| formula | space group | case | functional | shortest Ti-Al distance (among the unstrained crystal's neighbours, at the highest stress) [Å] | longest Ti-Al distance (among the unstrained crystal's neighbours, at the highest stress) [Å] | shortest Ti-N distance (among the unstrained crystal's neighbours, at the highest stress) [Å] | longest Ti-N distance (among the unstrained crystal's neighbours, at the highest stress) [Å] | shortest Al-Al distance (among the unstrained crystal's neighbours, at the highest stress) [Å] | longest Al-Al distance (among the unstrained crystal's neighbours, at the highest stress) [Å] |
|---|---|---|---|---|---|---|---|---|---|
| Ti₂AlN | P6₃/mmc | MAX phase, (0001)[21̄1̄0] shear, other stresses relaxed | r2SCAN | 2.72 | 3.18 | 2.02 | 2.13 | 2.95 | 2.98 |